First-principles data

Calculations on a Ga atom (bonded to 4 O; to 5 O without the defect; 2.44 Å from the defect) at an O vacancy (charge 0; the missing O was bonded to 1 In and 2 Ga; nearest metals In at 1.5 Å, Ga at 1.6 Å, Ga at 2.4 Å, Zn at 2.7 Å and In at 3.4 Å) in amorphous In-Ga-Zn-O (In:Ga:Zn = 3:1:1) with HSE06 on r2SCAN geometries (remark: such values missed their lab check; a learned potential made the glass) yield a C_Q(⁷¹Ga) of -10.8 MHz.
Calculations on a surface Zn atom (bonded to 4 O; 1.3 Å below the adsorbate-free surface's top heavy atom; one of 2 alike) beside the adsorbed product of the step O-SnMe3* + H2O → O-SnMe2(OH)* + CH4 (earlier: SnMe4 binds at O-H and loses Me as CH4) on (0001)-oriented wurtzite-phase ZnO, surface-hydroxylated to 5.6 bridging OH groups/nm² (adsorption density 0.92 nm⁻²) with HSE06 ΔSCF on r2SCAN+rVV10 geometries (remark: its lab check passed, but had no case like this; the slab has an unscreened polarization field; the slab's own field lowers the top's lines by roughly 0.2 eV against the substrate's; the product may have lower forms) yield a Zn 2p3/2 core-level shift with respect to the substrate line of 0.49 eV.
Calculations on gaseous Fe(CO)3(thf) (name: tricarbonyl(tetrahydrofuran)iron) with ωB97M-V without VV10//ωB97X-D3(BJ) yield a permanent electric dipole moment of 7.34 D.
With DFT-HSE06, we obtain for the gallium-fluorine pair (Ga_Si–F_i) in 4H-silicon carbide (lowest-energy structure taken separately for each charge) (remark: not checked against measurements) a defect relaxation volume for q = 0 of 14.2 Å^3, a biaxial strain coefficient of the formation energy, (001) plane, tensile strain positive, charge state q = 0 of -195 meV/%, a lowest slope of formation energy vs. tensile strain among defect orientations, uniaxial stress along [100], charge 0 of -92 meV/% and a strain derivative of the defect formation energy for uniaxial stress along [100] (tensile strain positive), charge state 0, maximum over defect orientations of -70 meV/%.
Calculations on the reaction Al(CH3CH(CH2)CH3)3(g) + 1/4 [CuCl]4(g) → Cu(s) + Al(CH3CH(CH2)CH3)2Cl(g) + CH3C(CH2)CH3(g) + 1/2 H2(g) with RPBE//rev-vdW-DF2 (remark: this method missed its lab check, putting depositions too far uphill) yield an E_elec(products) − E_elec(reactants) of -0.65 eV, a reaction free energy ΔG(T = 200 °C, p_i = 1 bar for each gas) of -1.67 eV, a reaction free energy ΔG(T = 300 °C, p_i = 1 bar for each gas) of -1.85 eV and a reaction free energy ΔG(T = 400 °C, p_i = 1 bar for each gas) of -2.04 eV.
Calculations on H at an O vacancy near the interface of amorphous Al2O3 with ZnO(11-20) (d_int = 0.5 Å (in ZnO, from interface #1)) with DFT-HSE06 (remark: one site in one model; the passivant doesn't stay bonded at the defect; its depth differs with its charge) yield a total spin moment in charge state +3 of 0.00 Bohr magnetons, a nearest-neighbor distance of the H atom, to O, charge state +3 of 1.003 Å and an IAO charge of the H atom, charge state +3 of 0.38 e.
Calculations on magnesium interstitial in amorphous Ta3N5 (charge: +2, configurational average over supercells) with DFT-r2SCAN (remark: not checked against measurements; a learned potential made the glass) yield an E_m for migration 10 Å away from the lowest-energy site of 3.29 eV.
With DFT-PBEsol, we obtain for the Sn_Ni defect at the Σ9 (221)[1-10] symmetric tilt GB in CsCl-type NiAl (1.35 solute atoms/nm²) (remark: not checked against measurements; a lower structure may exist) an E_seg (best site, relative to the matching site in bulk NiAl, negative if bound) of -1.79 eV.
Calculations on one impact of a neutral 25 eV F atom on MoS2 (monolayer) (incident along the normal, aimed at a point 0.1 Å from the highest Mo atom, on a line that passes 1.77 Å from S at the top and 1.80 Å from S at the top, slab at 0 K) with r2SCAN molecular dynamics (remark: one trajectory, not a mean) yield a maximum depth d_max of F below the topmost host atom (negative above it) of 0.34 Å, a minimum projectile–Mo separation during the impact of 1.29 Å, a minimum projectile–S separation during the impact of 1.78 Å, a maximum S recoil energy in the slab of 2.51 eV and a maximum Mo recoil energy in the slab of 8.87 eV.
Calculations on the lithium-hydrogen pair (Li_Ga–H_i) in monoclinic gallium oxide (4-fold O-coordinated Ga site, mean distance 1.84 Å, total magnetic moment 2 μB for q = +1 and 1 μB for q = 0) with DFT-HSE06 (remark: the carrier changes its orbital on the way; such barriers missed their lab check, and real ones can be far lower) yield a Marcus activation energy for electron capture by the defect in charge state +1 of 0.81 eV.
Calculations on monoclinic P21/c ZrO2 with 6.25% cation-site Pr doping and 1.56% of O sites vacant for charge compensation (zero stress, one Zr30Pr2O63 special quasirandom structure (SQS)) with HSE06 on r2SCAN+rVV10 geometries (remark: not checked against measurements) yield a ΔE relative to the polar Pca2_1 phase of -37.2 meV per formula unit.
With RPBE on r2SCAN+rVV10 geometries, we obtain for a shorted Hf0.5Zr0.5O2-based FeCAP (Pca21 phase, (111) orientation) with Pt(111) electrodes (6 cation planes thick, ordered alloy, fcc Pt strained to fit the film, abrupt single-domain model, polarization counted from cubic fluorite, with La in place of all the outermost cations and 1/2 O removed for each outermost cation at its top interface, polarized toward the top interface) (remark: not checked against measurements; an electrode reconstructed) an out-of-plane electric field E_film (negative if opposed to the polarization P) of 3.5 MV/cm.
With BEEF-vdW on rev-vdW-DF2 geometries, we obtain for an ordered monolayer of the thiol C11H22S (R-SH → RS* + H*, R = undec-10-enyl, H* on a surface anion) on bare GaN(10-10) (2.43 molecules per nm², 2 per cell) (remark: not checked against measurements) an energy of reaction per attached molecule starting from the unfunctionalised substrate and the gas (negative if downhill) of -3.11 eV.
Calculations on gaseous Ni(CO)2(NCMe) (name: (acetonitrile)dicarbonylnickel) with ωB97X-D3(BJ) yield a Ni partial atomic charge (Hirshfeld) of 0.03 e, a minimum Hirshfeld charge on a single CO ligand of -0.02 e, a highest Hirshfeld charge on any carbonyl ligand of 0.04 e and a q_Hirsh(MeCN) of -0.06 e.
Calculations on an O vacancy with added N near the interface of amorphous HfO2 on amorphous In2O3 (5.4 Å into the amorphous HfO2 from interface 1) with DFT-HSE06 (remark: one site in one model; a nearby site is lower; a lower state of another sort isn't counted; a lower structure may be missing; the passivant doesn't stay bonded at the defect; includes a wider rearrangement of the stack; an unsure charge correction; not checked against measurements) yield a DFT reaction energy of passivation against N2 molecules, E_F at mid-gap in amorphous In2O3 (negative values exothermic) of 0.07 eV and a passivation reaction energy with NH3 as source and 3/2 H2 as by-product, E_F at mid-gap of amorphous In2O3 (negative if exothermic) of 1.18 eV.
With r2SCAN ΔSCF on r2SCAN+rVV10 geometries, we obtain for a C atom (bonded to 3 H and N; one of 6 alike) of intact adsorbed Ga(NMe2)3 on hydroxylated (0001) surface of α-Al2O3 with a bridging OH density of 15.3 nm⁻² (adsorption density 0.73 nm⁻²) (remark: its lab check passed, but had no case like this) a C 1s BE (vs. E_vac of the adsorbate-free surface, one-point calibration to experiment) of 289.78 eV.